Task: estimate the WC result for ordered SrMg₀.₅Zn₀.₅PF in P4̄m2 ((1+1) SL).
Answer: E_onset (α = 10 μm⁻¹) 2.855 eV, reflectance at 589 nm 26.13 %, refractive index at 589 nm 3.087, k at 589 nm 0.117, refractive index at 193 nm 0.867 and k at 193 nm 1.982

Q: What does mBJ give for InBiV₂O₈ in I4̄ ((1+1) SL)?
A: The E_onset (α = 10 μm⁻¹) is 2.854 eV, the reflectance at 589 nm is 19.29 %, the refractive index at 589 nm is 2.566, the k at 589 nm is 0.000, the refractive index at 193 nm is 2.500 and the k at 193 nm is 1.289.

Q: What does HSE06 give for Cs₆TeSe₅ in P31m?
A: The E_onset (α = 10 μm⁻¹) is 4.215 eV, the reflectance at 589 nm is 10.75 %, the refractive index at 589 nm is 1.975, the k at 589 nm is 0.004, the refractive index at 193 nm is 1.478 and the k at 193 nm is 1.343.

Task: estimate the M06 result for SbNbO₄ in Cmc2₁.
Answer: E_onset (α = 10 μm⁻¹) 4.704 eV, reflectance at 589 nm 14.54 %, refractive index at 589 nm 2.232, k at 589 nm 0.000, refractive index at 193 nm 2.864 and k at 193 nm 1.502
Experimentally, SbNbO4 (stibiocolumbite, Pna21) has a refractive index of 2.46 (at 589 nm, greatest principal value).

Task: estimate the mBEEF result for scheelite-type YTaO₄.
Answer: E_onset (α = 10 μm⁻¹) 5.235 eV, reflectance at 589 nm 13.22 %, refractive index at 589 nm 2.142, k at 589 nm 0.000, refractive index at 193 nm 2.252 and k at 193 nm 0.813

Task: estimate the r2SCAN+D3(BJ) result for ZnCN₂ in R3̄m.
Answer: E_onset (α = 10 μm⁻¹) 4.482 eV, reflectance at 589 nm 15.16 %, refractive index at 589 nm 2.275, k at 589 nm 0.000, refractive index at 193 nm 1.998 and k at 193 nm 1.354

Q: What does HSE06 give for KScO2 in P63/mmc?
A: The E_onset (α = 10 μm⁻¹) is 6.172 eV, the reflectance at 589 nm is 8.741 %, the refractive index at 589 nm is 1.839, the k at 589 nm is 0.000, the refractive index at 193 nm is 2.494 and the k at 193 nm is 0.347.

Task: estimate the HSE06 result for ordered BaZn₀.₅Hg₀.₅O₂ in P2₁/m ((2+2) SL).
Answer: E_onset (α = 10 μm⁻¹) 4.543 eV, reflectance at 589 nm 8.948 %, refractive index at 589 nm 1.854, k at 589 nm 0.000, refractive index at 193 nm 2.126 and k at 193 nm 0.769

Q: What does r²SCAN give for CeS₂ in Fm3̄m?
A: The E_onset (α = 10 μm⁻¹) is 1.260 eV, the reflectance at 589 nm is 34.56 %, the refractive index at 589 nm is 2.810, the k at 589 nm is 1.631, the refractive index at 193 nm is 2.747 and the k at 193 nm is 1.556.

Q: What does HSE06 give for LaYZn₂As₂O₂ in P4mm ((1+1) SL)?
A: The E_onset (α = 10 μm⁻¹) is 3.063 eV, the reflectance at 589 nm is 28.11 %, the refractive index at 589 nm is 3.257, the k at 589 nm is 0.041, the refractive index at 193 nm is 1.391 and the k at 193 nm is 2.046.

Task: estimate the PBEsol result for CaBiSbO4 in C2/m (2 + 2 superlattice).
Answer: E_onset (α = 10 μm⁻¹) 3.247 eV, reflectance at 589 nm 19.63 %, refractive index at 589 nm 2.591, k at 589 nm 0.030, refractive index at 193 nm 2.076 and k at 193 nm 1.634

Task: estimate the DD-RSH-CAM result for Zr₂HfGeO₈ in I4̄ ((1+1) SL).
Answer: E_onset (α = 10 μm⁻¹) 7.320 eV, reflectance at 589 nm 11.15 %, refractive index at 589 nm 2.002, k at 589 nm 0.000, refractive index at 193 nm 2.358 and k at 193 nm 0.000